First-principles data

r2SCAN gives Cu2In2O5 in Pna21 a mean force-constant self-term for Cu of 224 N/m, a mean force-constant self-term for In of 247 N/m and a mean force-constant self-term for O of 189 N/m.

r2SCAN predicts that NdPS in Pnma (at 600 K) has a v_median of heat carriers along the axis of largest κ of 2.0 km s⁻¹ and a median lifetime of heat-carrying phonons along the direction of highest thermal conductivity of 5.6 ps.